First-principles data

Compound	Space group	System	experiment	Method	E<sub>form</sub> [eV atom⁻¹]
Ge<sub>2</sub>Ir<sub>2</sub>Sr	I4/mmm, No. 139	-	-	r²SCAN+rVV10	-0.72
NbPZr	Pnma, No. 62	-	-	DFT-r2SCAN	-1.20
Ag<sub>4</sub>CdS<sub>7</sub>Si<sub>2</sub>	Cc, No. 9	-	-	DFT-r2SCAN	-0.53
Ba<sub>3</sub>CuF<sub>32</sub>La<sub>8</sub>	Cm, No. 8	-	-	DFT-PBEsol	-3.86
BeCl<sub>4</sub>Tl<sub>2</sub>	Pnma, No. 62	-	-	r²SCAN+rVV10	-1.48
F<sub>4</sub>Li<sub>2</sub>Mg	P4<sub>1</sub>22, No. 91	-	-	DFT-r2SCAN	-3.44
chalcopyrite-type N<sub>2</sub>NaP	-	-	-	DFT-r2SCAN	-0.80
Al<sub>2</sub>Ca<sub>3</sub>O<sub>6</sub>	P1, No. 1	-	Al2Ca3O6 (Pa-3): formation enthalpy -3587.8 kJ/mol (298.15 K)	DFT-r2SCAN	-3.18
Ge<sub>2</sub>Ir<sub>2</sub>La	P4/nmm, No. 129	-	-	DFT-r2SCAN	-0.87
Ba2TeF2	I4/mmm	-	-	r²SCAN+rVV10	-3.40
Cd(C<sub>4</sub>H<sub>4</sub>N<sub>2</sub>)(SCN)<sub>2</sub>	P2<sub>1</sub>/m, No. 11	-	-	r²SCAN+D4	0.03
CaN<sub>4</sub>Th<sub>3</sub>	P6<sub>3</sub>/mmc, No. 194	spin-restricted	-	DFT-r2SCAN	-1.64
Co<sub>4</sub>Mn<sub>3</sub>Si	I4/mmm, No. 139	-	-	DFT-r2SCAN	-0.30
FeZn<sub>3</sub>Zr<sub>4</sub>	Im-3m, No. 229	-	-	DFT-r2SCAN	-0.22
Al<sub>3</sub>Ca<sub>3</sub>N<sub>5</sub>	P-1, No. 2	-	-	r²SCAN+rVV10	-1.45
NiO<sub>2</sub>Rb<sub>2</sub>	I4/mmm, No. 139	-	-	r²SCANh	-1.35
Ba<sub>7</sub>MgO<sub>48</sub>Ta<sub>16</sub>	Cm, No. 8	-	-	B3LYP	-3.28
CaHgO<sub>2</sub>	R-3m, No. 166	-	-	HSEsol	-1.82
AlLa<sub>2</sub>Pt<sub>4</sub>Si<sub>3</sub>	P-4m2, No. 115	-	-	DFT-r2SCAN	-1.20
La5SbTe4	I4/mmm	-	-	r²SCAN+rVV10	-1.79
C6ON4	P21/c	-	-	r²SCAN+rVV10	0.56
Ta6NbW3	P21/m	-	-	DFT-r2SCAN	-0.06
MnNiO<sub>6</sub>Sc<sub>2</sub>	P2<sub>1</sub>/c, No. 14	-	-	r²SCAN+U	-2.78
CuInSe<sub>4</sub>Sn	I-4, No. 82	-	-	DFT-r2SCAN	-0.50